Calculated properties

## ordered Hf0.5Zr0.5O2 [Pc], Al atom occupying a Zr lattice site paired with a W atom occupying a Hf lattice site, polar orthorhombic phase, Hf and Zr in alternate (001) planes, charge -2, spin 3/2, about C1 symmetry, nucleus: Zr with 7 O at 2.02 to 2.41 Å, 3.06 Å from the atom with the most spin
r2SCAN on HSE06 geometries results
remark: hardly checked against measurements for such a metal; the isotropic part is numerically unsure by about 3 MHz; the isotropic part lacks core polarization; in a test radical the isotropic part was over 25% off the all-electron value
⁹¹Zr isotropic hyperfine coupling constant: 5.16 MHz

## monoclinic zirconium(IV) oxide, Sc atom occupying a Zr lattice site paired with a Ta atom occupying a Zr lattice site, charge -1, spin 1/2, about C1 symmetry, nucleus: Zr with 7 O at 2.06 to 2.26 Å, 3.47 Å from the atom with the most spin
r2SCAN on HSE06 geometries results
remark: hardly checked against measurements for such a metal; the isotropic part is numerically unsure by about 3 MHz; the isotropic part lacks core polarization; in a test radical the isotropic part was over 25% off the all-electron value
⁹¹Zr isotropic hyperfine coupling constant: -4.56 MHz